Computed values

Task: estimate the r²SCAN+rVV10 result for AlGeTe₃ (P3̄1m) (T = 600 K).
Answer: frequency at which the normalised accumulated lattice thermal conductivity for 100 nm crystallites reaches 50% 41 cm-1 and frequency at which the normalised accumulated lattice thermal conductivity for 100 nm crystallites reaches 90% 78 cm-1

Task: estimate the r2SCAN meta-GGA result for Ca₂SeS (P4/mmm) (T = 300 K).
Answer: frequency at which the normalised accumulated lattice thermal conductivity for 100 nm crystallites reaches 50% 107 cm-1 and frequency at which the normalised accumulated lattice thermal conductivity for 100 nm crystallites reaches 90% 188 cm-1

Task: estimate the r2SCAN meta-GGA result for ramsdellite-type titania (T = 300 K).
Answer: frequency at which the normalised accumulated lattice thermal conductivity for 100 nm crystallites reaches 50% 107 cm-1 and frequency at which the normalised accumulated lattice thermal conductivity for 100 nm crystallites reaches 90% 306 cm-1

Task: estimate the r2SCAN meta-GGA result for BaMnO₂Se (Cmcm) (T = 600 K).
Answer: frequency at which the normalised accumulated lattice thermal conductivity for 100 nm crystallites reaches 50% 91 cm-1 and frequency at which the normalised accumulated lattice thermal conductivity for 100 nm crystallites reaches 90% 337 cm-1

Q: What does r2SCAN meta-GGA give for AgAlSeS (I212121) (at 300 K)?
A: The frequency at which the normalised accumulated lattice thermal conductivity for 100 nm crystallites reaches 50% is 44 cm-1 and the frequency at which the normalised accumulated lattice thermal conductivity for 100 nm crystallites reaches 90% is 359 cm-1.

Task: estimate the r2SCAN meta-GGA result for La₆Al₂GeS₁₄ (P3) (T = 300 K).
Answer: frequency at which the normalised accumulated lattice thermal conductivity for 100 nm crystallites reaches 50% 39 cm-1 and frequency at which the normalised accumulated lattice thermal conductivity for 100 nm crystallites reaches 90% 83 cm-1

Q: What does r2SCAN meta-GGA give for SrLaON (Pmma) (T = 300 K)?
A: The frequency at which the normalised accumulated lattice thermal conductivity for 100 nm crystallites reaches 50% is 69 cm-1 and the frequency at which the normalised accumulated lattice thermal conductivity for 100 nm crystallites reaches 90% is 172 cm-1.

Q: What does r2SCAN meta-GGA give for NaErGeO₄ (Pnma) (T = 600 K)?
A: The frequency at which the normalised accumulated lattice thermal conductivity for 100 nm crystallites reaches 50% is 65 cm-1 and the frequency at which the normalised accumulated lattice thermal conductivity for 100 nm crystallites reaches 90% is 211 cm-1.